Ni/Si-terminated NiSi(111) with one Ni atom 0.3 Å below the surface replaced by Nb, lattice constants ordered b < a < c, niobium displaced from the site upon relaxation / rev-vdW-DF2 (remark: this method missed its lab check on pure metals) / substitution energy (Nb taken from solid Nb, Ni returned to ferromagnetic solid Ni): 0.95 eV / segregation energy (from the like site 4.0 Å deep, negative if this site is favored): -0.70 eV